DFT results

* amorphous InGaZnO_x (In/Ga/Zn molar ratio 1/2/1), Zn atom (bonded to 3 O and 1 H; to 4 O without the defect; 1.71 Å from the defect) at an O vacancy holding one H (charge -1; as H on metal; the missing O was bonded to 1 Ga and 3 Zn; nearest metals Zn at 1.7 Å, Zn at 1.8 Å, Zn at 2.3 Å, Ga at 2.8 Å and In at 3.5 Å): LAK on r²SCAN geometries (remark: such values missed their lab check; a learned potential made the glass; metals trap two of the electrons, and in HSE06 such forms are almost never as stable as charge +1) ⁶⁷Zn quadrupole coupling C_Q (eQV_zz/h) 21.8 MHz